Computed values

Crystal & Space group & System & Method & Remark & Result \\
\hline
ferroelectric lithium metatantalate & - & (112̄0) face, 10.3 Å film & PBE & doubtful: it includes the strain energy of another functional's geometry & surface energy 1.21 J/m² \\
ordered Sc₀.₆In₀.₄N & C2/m, monoclinic & (100) face, 18.4 Å film & r²SCAN & - & surface energy 2.61 J/m² \\
wurtzite LiF & P63mc & H substituting for F, 1 in 18 & PBEsol & - & substitution energy 5.20 eV \\
ordered Ge₀.₅Si₀.₅O₂ & C222₁, orthorhombic & (110) face, 10.0 Å film & PBEsol & - & ionization energy 8.08 eV \\